First-principles data

1. 4H-CSi, substitutional vanadium on the Si site, 4H, q = +1, Si site (4 × C at 1.89–1.90 Å): DFT-r2SCAN (remark: such values missed their lab check) initial-state ΔE_B(C 1s) w.r.t. perfect crystal (avg. of 3 atoms at r = 1.9 Å from defect center, lower-valued of 2 site types at this r) 0.72 eV, initial-state ΔE_B(C 1s) w.r.t. perfect crystal (one atom at r = 1.9 Å from defect center, higher-valued of 2 site types at this r) 0.78 eV